DFT results

When wurtzite Al0.67Sc0.33N with Mg on 2.08% of the cation sites and O on 2.08% of the anion sites (stress-free, one quasi-random Al31Sc16MgN47O cell) is calculated with r2SCAN+rVV10 (remark: this method missed its lab check), the electromechanical coupling coefficient k_t² is 23.4 %.